As2 Mn5 Se2 (Cccm) by r2SCAN => maximum magnetic moment on an individual atom 4.06 Bohr magnetons, saturation magnetisation μ_0M_s 0.00 T, ferromagnetic stabilization energy relative to the lowest competing magnetic order -426 meV per magnetic atom